Computed values

DFT-PBEsol gives the band of the Ge-Si stretch of SiH2 bonded to C and Ge (one mode per cell) at the reacting site after the step SiH3CH3(g) → SiH2CH3* + H* (at neighbouring atoms of two dimers in one row (bare Ge and bare Ge)) on bare Si(001) slab with the (2×1) reconstruction (lateral cell size 2.4 nm²) (remark: not checked against measurements; the product may have lower forms) an I_IR per cell (E ⊥ surface) of 0.1 km/mol.